Computed values

At the DFT (r2SCAN) level, TaAl3 (tantalum trialuminide) (space group #139) (D0₂₂, uniaxial tension along [111], other stresses relaxed) shows a stiffness of the softest long-wavelength acoustic wave (at 10% tensile strain) of 38.1 GPa and a stiffness of the softest long-wavelength acoustic wave (at 12.5% tensile strain) of 27.0 GPa.
According to DFT (r2SCAN), NbSi2 (niobium disilicide) (space group #180) (C40-type structure, tensile axis [0001], uniaxial stress state) has a stiffness of the softest long-wavelength acoustic wave (at 10% tensile strain) of 87.6 GPa and a stiffness of the softest long-wavelength acoustic wave (at 15% tensile strain) of 61.6 GPa.
According to DFT (r2SCAN), SiC (silicon carbide) (space group #216) (sheared along [110] on (001), cell otherwise free to relax) has a stiffness of the softest long-wavelength acoustic wave (at 24.5% shear strain) of 57.4 GPa.
According to DFT (r2SCAN), Si3N4 (silicon nitride) (space group #159) (α-Si3N4-type structure, sheared in the [0001] direction on (11-20) planes, other five stress components relaxed) (remark: the indices depend on the axes' setting, which may be turned 180° about c from the usual one) has a stiffness of the softest long-wavelength acoustic wave (at 28% shear strain) of 28.3 GPa.
According to DFT (r2SCAN), ZnO (zinc oxide) (space group #186) (wurtzite, equibiaxial tensile strain in the (11-20) plane, out-of-plane stress relaxed) has a stiffness of the softest long-wavelength acoustic wave (at 13% biaxial strain) of 0.5 GPa.
At the DFT (PBEsol) level, Co (cobalt) (space group #194) (uniaxial tension along [0001] superimposed on a constant hydrostatic pressure of 4 GPa, other stress components relaxed, stress and strain relative to the hydrostatic state) shows a stiffness of the softest long-wavelength acoustic wave (at 7.5% tensile strain) of 63.5 GPa and a stiffness of the softest long-wavelength acoustic wave (at 10% tensile strain) of 49.0 GPa.
At the DFT (r2SCAN) level, TiO2 (space group P42/mnm) (rutile-type structure, in tension along [110], other stresses relaxed) (remark: past the first instability in r2SCAN) shows a stiffness of the softest long-wavelength acoustic wave (at 1% tensile strain) of 46.6 GPa, a stiffness of the softest long-wavelength acoustic wave (at 2.5% tensile strain) of 46.4 GPa, a stiffness of the softest long-wavelength acoustic wave (at 5% tensile strain) of 44.9 GPa, a stiffness of the softest long-wavelength acoustic wave (at 7.5% tensile strain) of 42.3 GPa and a stiffness of the softest long-wavelength acoustic wave (at 12.5% tensile strain) of 36.9 GPa.
At the DFT (r2SCAN) level, Pd2Si (palladium silicide) (space group #189) (Fe2P-type phase, stretched in the [10-10] direction under uniaxial stress conditions) (remark: past the first instability in r2SCAN) shows a stiffness of the softest long-wavelength acoustic wave (at 5% tensile strain) of 11.6 GPa, a stiffness of the softest long-wavelength acoustic wave (at 7.5% tensile strain) of 3.8 GPa, a stiffness of the softest long-wavelength acoustic wave (at 12.5% tensile strain) of -1.3 GPa, a stiffness of the softest long-wavelength acoustic wave (at 20% tensile strain) of -60.8 GPa, a stiffness of the softest long-wavelength acoustic wave (at 30% tensile strain) of -305.1 GPa and a stiffness of the softest long-wavelength acoustic wave (at 47.5% tensile strain) of -63.2 GPa.
At the DFT (r2SCAN) level, V2AlC (vanadium aluminum carbide) (space group #194) (MAX phase, [2-1-10] uniaxial tension, transverse stresses relaxed) (remark: run without spin, though a magnetic state lies lower at the highest stress) shows a stiffness of the softest long-wavelength acoustic wave (at 12.5% tensile strain) of 59.8 GPa and a stiffness of the softest long-wavelength acoustic wave (at 17.5% tensile strain) of 12.3 GPa.
At the DFT (r2SCAN) level, AlAs (aluminum arsenide) (space group #216) (uniaxial tension along [111] superimposed on a constant hydrostatic pressure of 4 GPa, other stress components relaxed, stress and strain relative to the hydrostatic state) shows a stiffness of the softest long-wavelength acoustic wave (at 17.5% tensile strain) of 16.8 GPa.